| crystal | functional | remark | result |
|---|---|---|---|
| B1 KI(100)/cubic CsPbF3(100) interface | r2SCAN+rVV10 | - | work of separation W_sep 0.364 J/m^2; closest atomic contact across the interface 2.72 angstrom; interfacial dipole energy 1.45 eV |
| trigonal Ta2C(01-11)/cubic SrS(100) interface | r2SCAN+rVV10 | this method failed a lab check: work of separation | work of separation W_sep 1.05 J/m^2 |
| R-3m HgIn(11-20) on Fm-3m SrS(100) | r2SCAN+rVV10 | this method failed a lab check: work of separation | work of separation W_sep 0.589 J/m^2 |
| Ru(0001) coating on zircon-type ZrSiO4(100) | r2SCAN+rVV10 | this method failed a lab check: a work of adhesion's change between two substrates | work of separation W_sep 1.10 J/m^2; work of adhesion Wad (at most 2γ_metal) 1.10 J/m^2; Young contact angle θY 131 ° |
| Mo(110) coating on tungsten carbide-type MoC(10−10) | r2SCAN+rVV10 | - | work of separation W_sep 5.96 J/m^2; work of adhesion Wad (at most 2γ_metal) 5.96 J/m^2; Young contact angle θY 39.8 °; interfacial distance 1.56 angstrom |
| P-3m1 TiTe2(0001) on Fm-3m BaSe(100) | r2SCAN+rVV10 | this method failed a lab check: work of separation | work of separation W_sep 0.393 J/m^2 |
| Fd-3m Ge(110) on I-42d AgGaS2(101) | r2SCAN+rVV10 | - | work of separation W_sep 1.06 J/m^2; closest atomic contact across the interface 2.33 angstrom; interfacial dipole energy -0.283 eV |
| B1 MgO(100)/cubic MgS(100) interface | r2SCAN+rVV10 | - | work of separation W_sep 0.451 J/m^2; closest atomic contact across the interface 2.09 angstrom; interfacial dipole energy -0.754 eV |
| polar orthorhombic ZrO2(110)/cubic PbS(110) interface | r2SCAN+rVV10 | - | work of separation W_sep 0.878 J/m^2; closest atomic contact across the interface 2.31 angstrom; interfacial dipole energy -0.472 eV |
| cubic NdSe(100)/cubic BaNbO3(100) interface | r2SCAN+rVV10 | - | work of separation W_sep 1.96 J/m^2; closest atomic contact across the interface 2.63 angstrom; Φ(film) − Φ(substrate) 0.289 eV |
| hexagonal Hf5Si3(0001)/hexagonal AlN(10-10) interface, fit 2 | r2SCAN+rVV10 | this method failed a lab check: work of separation | work of separation W_sep 2.55 J/m^2 |
| cubic Li2Te(110)/chalcopyrite AgGaTe2(101) interface | r2SCAN+rVV10 | - | work of separation W_sep 0.308 J/m^2; closest atomic contact across the interface 2.76 angstrom; interfacial dipole energy -0.500 eV |
| delafossite PtCoO2(0001)/palmierite-type Ba3V2O8(0001) interface | r2SCAN+rVV10 | this method failed a lab check: work of separation | work of separation W_sep 1.33 J/m^2 |
| bilayer La2TeI2 | r2SCAN+rVV10 | - | ideal work of separation 0.207 J/m^2; shear-mode force constant per unit area 9.56 GPa/nm; vertical distance between the layers' facing surface atoms 3.32 angstrom |
| tetragonal MgF2(110)/cubic K2PdCl6(111) interface | r2SCAN+rVV10 | - | work of separation W_sep 0.281 J/m^2; closest atomic contact across the interface 2.71 angstrom; interfacial dipole energy 0.738 eV |
| rhombohedral CuInO2(01-12)/cuprite Cu2O(111) interface | r2SCAN+rVV10 | - | work of separation W_sep 1.29 J/m^2; closest atomic contact across the interface 1.91 angstrom; interfacial dipole energy -0.444 eV |
| B1 LiF(100)/zircon-type NbBO4(110) interface | r2SCAN+rVV10 | - | work of separation W_sep 0.447 J/m^2; closest atomic contact across the interface 2.00 angstrom; interfacial dipole energy -1.40 eV |
| Fm-3m KCl(100) on F-43m ZnTe(110), fit 2 | r2SCAN+rVV10 | - | work of separation W_sep 0.167 J/m^2; closest atomic contact across the interface 2.46 angstrom; interfacial dipole energy -1.16 eV |
| Pnma SrHfO3(010) on I4mm BaSrTi2O6(110) [perovskite (100)] | r2SCAN+rVV10 | - | work of separation W_sep 3.08 J/m^2; closest atomic contact across the interface 1.94 angstrom; interfacial dipole energy -2.77 eV |
| Fm-3m Ar(110) on P2/c ScTaO4(110) | r2SCAN+rVV10 | - | work of separation W_sep 0.162 J/m^2; closest atomic contact across the interface 3.48 angstrom; interfacial dipole energy -0.145 eV |
| cubic CaO(100)/sillenite-type Bi12SiO20(100) interface | r2SCAN+rVV10 | - | work of separation W_sep 0.787 J/m^2; closest atomic contact across the interface 2.26 angstrom; interfacial dipole energy -1.54 eV |
| body-centered cubic Nb(110)/cubic SrTiO3(100) interface | r2SCAN+rVV10 | this method failed a lab check: work of separation | work of separation W_sep 2.83 J/m^2 |
| trigonal CaO2H2(0001)/tetragonal SrAu2O4(100) interface | r2SCAN+rVV10 | - | work of separation W_sep 0.860 J/m^2; closest atomic contact across the interface 1.63 angstrom; interfacial dipole energy -2.36 eV |
| zircon-type ZrSiO4(110)/tetragonal YPO4(110) interface, fit 2 | r2SCAN+rVV10 | - | work of separation W_sep 2.69 J/m^2; closest atomic contact across the interface 2.23 angstrom; interfacial dipole energy 0.315 eV |
| orthorhombic SrGd2O4(001)/cubic SrTiO3(110) interface | r2SCAN+rVV10 | - | work of separation W_sep 1.55 J/m^2; closest atomic contact across the interface 1.94 angstrom; interfacial dipole energy -0.393 eV |
| trigonal CaI2(0001)/orthorhombic BaI2(001) interface | r2SCAN+rVV10 | - | work of separation W_sep 0.149 J/m^2; closest atomic contact across the interface 3.72 angstrom; interfacial dipole energy -0.265 eV |
| trigonal La2O2S(01-11)/tetragonal LaCuOSe(101) interface | r2SCAN+rVV10 | - | work of separation W_sep 0.594 J/m^2; closest atomic contact across the interface 2.31 angstrom; interfacial dipole energy -0.675 eV |
| cubic Fe4N(110)/tetragonal ZnSiAs2(110) interface | r2SCAN+rVV10 | this method failed a lab check: work of separation | work of separation W_sep 2.03 J/m^2 |
| fcc Cu(111)/WC-type ZrTe(11-20) interface | r2SCAN+rVV10 | - | work of separation W_sep 1.98 J/m^2; closest atomic contact across the interface 2.60 angstrom; Φ(film) − Φ(substrate) 1.14 eV |
| cubic K2O(110)/cubic CdTe(110) interface | r2SCAN+rVV10 | - | work of separation W_sep 0.968 J/m^2; closest atomic contact across the interface 2.16 angstrom; interfacial dipole energy -3.18 eV |
| full-Heusler Co2FeAl(100)/cubic AlSb(100) interface | r2SCAN+rVV10 | this method failed a lab check: work of separation | work of separation W_sep 3.01 J/m^2 |
| orthorhombic HfSi2(010)/B1 MgO(100) interface, fit 2 | r2SCAN+rVV10 | this method failed a lab check: work of separation | work of separation W_sep 0.924 J/m^2 |